HSE06 run on Cs2IrClBr5 in I4mm, no. 107, (100) facet, 7.4-Å-thick slab finished: EA = 5.61 eV
optB88-vdW run on WMo3 in Fm-3m, Re substituting for Mo (next to 8 Mo), 1 in 24 finished: calculated occupied-unoccupied gap = 0.000 eV